Simulation summary

KCr$_5$S$_8$ (space group C2/m, monoclinic) by DFT (r2SCAN) => elastic modulus c$_{46}$ 9.9 GPa
ThRu$_4$As$_{12}$ (space group Im$\bar{3}$, cubic) by DFT (r2SCAN) => mean Bader atomic volume of thorium 21.8 Å3, mean Bader atomic volume of ruthenium 16.2 Å3, mean Bader atomic volume of arsenic 18.6 Å3
Hf$_2$Ir$_3$Al (space group P6$_3$/mmc, hexagonal) by DFT (r2SCAN) => ρ × λ (worst axis) 15.9 ×10⁻¹⁶ Ω m²
Sr$_2$Ag$_3$ZnSn$_4$ (space group P$\bar{4}$m2, tetragonal) by DFT (r2SCAN) => average interband ε₂ between 800 and 2500 nm 24
UAgKS3 (space group Cmcm) by r²SCAN+rVV10 shifted to the HSE06 gap => a-axis refractive index at 589 nm 2.62, real part of the refractive index for E ∥ b at 589 nm 2.21, refractive index at 589 nm for light polarized along c 2.67
SrCrP$_2$O$_7$ (space group P2$_1$/c, monoclinic) by r²SCAN+U => average Bader charge of Sr 1.72 e, average Bader charge of Cr 1.53 e, average Bader charge of P 3.88 e, average Bader charge of O -1.57 e
BaCdSbF (space group P4/nmm, tetragonal) by r²SCAN+rVV10 => dE_g/dP -16.7 meV/GPa, computed dE_g/d ln V 0.74 eV, computed hydrostatic deformation potential of the lowest direct gap (dE/d ln V) 0.74 eV, bulk modulus (K) 44.0 GPa
C$_8$H$_{10}$Li$_4$O$_{13}$ (space group C222$_1$, orthorhombic) by r²SCAN+rVV10 => E$_{form}$ -1.17 eV/atom